First-principles data

Formula & Space group & Case & Functional & Remark & Result \\
\hline
LaRhNiSnSb & P4/nmm & (100) surface, 6.6 Å film & DFT-PBEsol & - & calculated energy band gap 0.00 eV \\
hexagonal scandium hafnium manganese selenide Sc3Hf3MnSe2 & P-62m, #189 & - & DFT-HSE06 & doubtful: it includes the strain energy of another functional's geometry & formation energy -0.51 eV/atom \\